Formula, Space group, System, Functional, Remark, Result
Cs1 K2 O8 P2 Sc1, "P-3m1, No. 164", "V_{K}^{0} defect, supercell of 28 atoms", HSE, -, theoretical width of the largest electronic gap close to EF 5.607 eV; theoretical E_LUMO − E_HOMO 0.053 eV; total spin moment ms of the cell 1 μB; largest on-site spin moment 0.267 μB
ZrRuPdGa, I-4m2, -, SCAN+rVV10, -, electronic DOS in a window of about ±0.4 eV centered on the Fermi energy 0.301 states/eV per atom
Nb1 Sn1 Ti2, "P4/mmm, No. 123", "Ta_{Ti} defect, sublattice concentration 1/16", OFR2, -, electronic DOS in a window of about ±0.4 eV centered on the Fermi energy 0.842 states/eV per atom
CrNbCN, R3m, "(11-20) surface, 7.6 Å film", HSE12s, doubtful, workfunction 3.64 eV
copper(II) titanate, "P-1, No. 2", "Ti_{Cu}^{0} defect, supercell of 30 atoms", PBEsol+U, -, total spin moment ms of the cell 1 μB; largest on-site spin moment 0.730 μB
In2SnSiO6, P31m, -, MACE-MPA-0 (machine-learned potential), -, K0 66 GPa
S2 Sn1 Te2 Zr1, "P3m1, No. 156", "Bi_{Sn} defect (next to 6 S), sublattice concentration 1/8", PET-OMAD-S (machine-learned potential), doubtful: it includes the strain energy of another functional's geometry, energy of substitution 0.66 eV
Ba1 O6 Ru2 Sr1, "Imm2, No. 44", -, optB88-vdW, doubtful: it includes the strain energy of another functional's geometry, formation enthalpy -2.17 eV atom⁻¹
D023 zirconium trialuminide(1 0 0) slab, -, 10.0 Å thick film, r²SCAN, -, electronic DOS in a window of about ±0.2 eV centered on the Fermi energy 0.375 states/eV per atom
Cd5 Mg1 Te7 Zn1, "R3m, No. 160", "S_{Te} defect (site 5 of 7), sublattice concentration 1/21", r²SCAN, -, lattice parameter a 4.557 angstrom; c 78.26 angstrom; avg. dopant–NN distance (4 neighbors) 2.568 angstrom; relative change in volume per atom -1.622 %
CdI2-type silicon(IV) sulfide, -, "atomically thin sheet, 2L", HISS, -, VBM depth below vacuum 7.41 eV
Ag1 Pt6 Sn1, "P4/mmm, No. 123", "Li_{Ag} defect, sublattice concentration 1/4", HSE, -, energy of substitution -1.79 eV
In1 La8 Mg2(1 1 0) slab, "C2/m, No. 12", 10.4 Å thick film, LDA, -, workfunction 2.96 eV
Pt1 Ti4 Zr1, "Cmmm, No. 65", -, r²SCAN, -, formation enthalpy -0.37 eV atom⁻¹
Ba3 Ge4(0 1 0) slab, "Immm, No. 71", 5.0 Å thick film, r²SCAN, -, average nearest-neighbour interatomic distance 2.876 angstrom; geometric slab thickness excluding atomic radii 4.502 angstrom; min. internuclear distance 2.638 angstrom
Al1 Ga4 Ir1, "I4/mcm, No. 140", "Ag_{Ir} defect, 12.5% Ag doping", TASK, -, electronic DOS in a window of about ±0.4 eV centered on the Fermi energy 0.296 states/eV per atom
C7 Ta6 W1(1 0 0) slab, "C2/m, No. 12", 9.8 Å thick film, LDA, -, workfunction 4.15 eV
Ga2 Y3 Zn1(10-10) slab, "P-3m1, No. 164", 12.9 Å thick film, MS-B86bl, doubtful: it includes the strain energy of another functional's geometry, surface formation energy 1.19 J m⁻²
CoPtSe4, P2/m, -, rVV10, without LO-TO splitting, highest-frequency Γ mode without LO–TO splitting 255 cm-1
Cu1 Fe2 Sc5, "Fmmm, No. 69", "Li_{Cu} defect, sublattice concentration 1/4", r²SCAN+rVV10+SOC, doubtful: it includes the strain energy of another functional's geometry, energy of substitution 1.12 eV
AgCu7, Cmmm, "In substituting for Ag, 1 in 4", HSE, doubtful: it includes the strain energy of another functional's geometry, energy of substitution -0.34 eV
Nb3Ir4Zn, P4/mmm, -, PET-OMat-S (machine-learned potential), without LO-TO splitting, highest-frequency Γ mode without LO–TO splitting 224 cm-1
A15 V3Ir, "Pm-3n, No. 223", "Pb_{Ir} defect, 12.5% Pb doping", GGA-PBEsol, -, electronic DOS in a window of about ±0.4 eV centered on the Fermi energy 0.916 states/eV per atom
Al5 Ga1 Sr4, "Amm2, No. 38", -, HSE, -, electronic DOS in a window of about ±0.4 eV centered on the Fermi energy 0.510 states/eV per atom